DFT results

Pb2ZrTiN4 (space group P4mm) was studied in r²SCAN+rVV10, where its hole mass (harmonic mean over directions) equals 0.313 m_e.
Within PBEsol, rhombohedral VNa3SSe3 (space group R3m) is found to have a bulk modulus of 8 GPa.